HSE06 gives Co2 La4 Sn5 [C2/m, no. 12] an electronic density of states near the Fermi level (within about 0.4 eV) of 0.450 states/eV per atom.